| Compound | Space group | Functional | Result |
|---|---|---|---|
| SrGaSbO | P63mc | r²SCAN | effective hole mass parallel to the ab plane 0.31 m0; c-axis hole mass mh,c 4.0 m0 |
| orthorhombic Cs2AgBi | Cmcm | r2SCAN+rVV10 | hole effective mass along the a axis 2.2 m0; c-axis hole mass mh,c 2.7 m0; hole effective mass along the b axis 3.6 m0 |
| orthorhombic GeO2 | Ama2 | r²SCAN | hole effective mass along the a axis 9.9 m0; hole effective mass along the b axis 13 m0; c-axis hole mass mh,c 16 m0 |
| Ca2MgSe3 | Immm | r²SCAN | hole effective mass along the b axis 0.56 m0; c-axis hole mass mh,c 0.98 m0; hole effective mass along the a axis 0.99 m0 |